Computed values

| crystal | symmetry | case | experimental value | theory | remark | result |
|---|---|---|---|---|---|---|
| BeZn3Se4 | P-43m, #215 | +3% strain applied along the [001] axis | - | HSE06 | - | calculated density 4.981 g/cc; ⟨dNN⟩ 2.349 angstrom; shortest Se nearest-neighbour distance 2.278 angstrom; maximum distance from Se to its first-shell neighbors 2.469 angstrom; average transverse strain -1.000 % |
| Zr2MnIr2CoAl2 | P-4m2, #115 | - | - | PBEsol | doubtful | calculated density 10.39 g/cc; ⟨dNN⟩ 2.667 angstrom; lattice parameter a 4.363 angstrom; lattice parameter c 6.165 angstrom; average Co-site bond length (8 nearest neighbors) 2.676 angstrom |
| NbMo2Te6 | C2/m | - | - | r²SCAN+rVV10 | - | calculated density 7.325 g/cc; ⟨dNN⟩ 2.701 angstrom; lattice parameter a 15.50 angstrom; cell length b 3.573 angstrom; lattice parameter c 9.646 angstrom; β (conventional cell) 117.0 deg |
| Hf3Ni | Cmcm, #63 | - | - | r2SCAN | - | calculated density 12.86 g/cc; ⟨dNN⟩ 2.600 angstrom; lattice parameter a 3.200 angstrom; cell length b 10.78 angstrom; lattice parameter c 8.894 angstrom; average Ni-site bond length (6 nearest neighbors) 2.605 angstrom |
| Zr6WPd | I4/mmm | - | - | r2SCAN | - | calculated density 8.343 g/cc; ⟨dNN⟩ 2.930 angstrom; lattice parameter a 4.713 angstrom; lattice parameter c 15.01 angstrom; average Zr-site bond length (14 nearest neighbors) 3.240 angstrom |
| Pb2HgSnTe4 | R3m, #160 | - | - | PBEsol | - | calculated density 8.282 g/cc; ⟨dNN⟩ 3.125 angstrom; lattice parameter a 4.465 angstrom; lattice parameter c 43.34 angstrom; average Hg-site bond length (6 nearest neighbors) 3.063 angstrom |
| ordered In0.5Al0.5S | R-3m, #166 | - | - | r2SCAN | - | calculated density 4.191 g/cc; ⟨dNN⟩ 2.619 angstrom; lattice parameter a 3.543 angstrom; lattice parameter c 22.51 angstrom; average S-site bond length (3 nearest neighbors) 2.430 angstrom |
| manganese disulphide (MnS2) | P-3m1, #164 | - | MnS2 (hauerite, Pa-3): density = 3.46 g/cm³ (from specific gravity) | rev-vdW-DF2 | - | calculated density 3.886 g/cc; ⟨dNN⟩ 2.323 angstrom; lattice parameter a 3.318 angstrom; lattice parameter c 5.335 angstrom; average S-site bond length (3 nearest neighbors) 2.323 angstrom |
| WTa3Te8 | P-6m2, #187 | - | - | r²SCAN+rVV10 | - | calculated density 8.889 g/cc; ⟨dNN⟩ 2.781 angstrom; lattice parameter a 3.653 angstrom; lattice parameter c 28.25 angstrom; average Te-site bond length (3 nearest neighbors) 2.781 angstrom |
| Ti3NbMo4 | P4/mmm, #123 | - | - | r2SCAN | - | calculated density 8.056 g/cc; ⟨dNN⟩ 2.748 angstrom; lattice parameter a 4.488 angstrom; lattice parameter c 6.347 angstrom; average Ti-site bond length (8 nearest neighbors) 2.749 angstrom |
| SnSeHBr | R3m, #160 | - | - | r²SCAN+D3(BJ) | - | calculated density 5.811 g/cc; ⟨dNN⟩ 2.468 angstrom; lattice parameter a 3.674 angstrom; average Sn-site bond length (3 nearest neighbors) 2.149 angstrom |
| MoZrTi2O8 | P422 | - | - | r2SCAN | - | calculated density 5.580 g/cc; ⟨dNN⟩ 1.936 angstrom; lattice parameter a 5.005 angstrom; lattice parameter c 4.881 angstrom; average Mo-site bond length (8 nearest neighbors) 2.150 angstrom |
| Mn4Al | I4/m, #87 | - | - | PBEsol | - | calculated density 7.566 g/cc; ⟨dNN⟩ 2.387 angstrom; lattice parameter a 6.257 angstrom; lattice parameter c 2.767 angstrom; average Mn-site bond length (12 nearest neighbors) 2.524 angstrom |
| In | Immm | - | In (distorted ccp, I4/mmm): density = 7.31 g/cm³ | PBEsol | - | calculated density 7.430 g/cc; ⟨dNN⟩ 3.138 angstrom; lattice parameter a 3.138 angstrom; cell length b 3.248 angstrom; lattice parameter c 5.036 angstrom; average In-site bond length (6 nearest neighbors) 3.256 angstrom |
| C15 EuRh2 | - | -3.6% (001) biaxial strain | - | PBEsol | - | calculated density 11.57 g/cc; ⟨dNN⟩ 2.714 angstrom; shortest Eu nearest-neighbour distance 3.024 angstrom; maximum distance from Eu to its first-shell neighbors 3.223 angstrom; ε⊥ (normal to the (001) plane) 4.463 % |
| Ta3TiC4 | Pm-3m, #221 | - | - | r2SCAN | - | calculated density 12.14 g/cc; ⟨dNN⟩ 2.219 angstrom; lattice parameter a 4.438 angstrom; average Ti-site bond length (6 nearest neighbors) 2.219 angstrom |
| MgZnO2 | R-3m | - | - | PBEsol | - | calculated density 5.294 g/cc; ⟨dNN⟩ 2.111 angstrom; lattice parameter a 3.007 angstrom; lattice parameter c 14.62 angstrom; shortest Zn–X distance (X any atom) 2.141 angstrom |
| VMo2PtTe8 | P2/m, #10 | - | - | r²SCAN+rVV10 | - | calculated density 7.584 g/cc; ⟨dNN⟩ 2.722 angstrom; lattice parameter a 6.377 angstrom; cell length b 3.674 angstrom; lattice parameter c 13.63 angstrom; β (conventional cell) 90.31 deg |
| HfNb3Co8Cu4 | Pm-3m, #221 | - | - | PBEsol | - | calculated density 10.12 g/cc; ⟨dNN⟩ 2.488 angstrom; lattice parameter a 5.789 angstrom; average Cu-site bond length (8 nearest neighbors) 2.507 angstrom |
| SbAuF6 | R-3, #148 | - | - | PBEsol | - | calculated density 5.441 g/cc; ⟨dNN⟩ 1.988 angstrom; lattice parameter a 5.346 angstrom; lattice parameter c 16.00 angstrom; average Sb-site bond length (6 nearest neighbors) 1.924 angstrom |
| carbon disulphide (CS2) | Pa-3, #205 | -1.6% (001) biaxial strain | unstrained CS2 (Cmce): density = 1.554 g/cm³ | HSE06+D3 | - | calculated density 1.397 g/cc; ⟨dNN⟩ 1.543 angstrom; shortest S nearest-neighbour distance 1.543 angstrom; maximum distance from S to its first-shell neighbors 1.543 angstrom; ε⊥ (normal to the (001) plane) 1.557 % |
| Rh2CuAl4 | R-3m, #166 | - | - | r2SCAN | - | calculated density 6.213 g/cc; ⟨dNN⟩ 2.494 angstrom; lattice parameter a 4.195 angstrom; lattice parameter c 19.85 angstrom; average Rh-site bond length (11 nearest neighbors) 2.637 angstrom |
| Y2CoNi4Sn3 | P-4m2, #115 | - | - | PBEsol | - | calculated density 7.835 g/cc; ⟨dNN⟩ 2.594 angstrom; lattice parameter a 4.114 angstrom; lattice parameter c 10.37 angstrom; d_avg (Sn site to first-shell neighbours) 2.472 angstrom |
| Pd4MnNi4 | I4/mmm, #139 | - | - | r2SCAN | - | calculated density 10.17 g/cc; ⟨dNN⟩ 2.566 angstrom; lattice parameter a 7.898 angstrom; lattice parameter c 3.745 angstrom; average Mn-site bond length (12 nearest neighbors) 2.595 angstrom |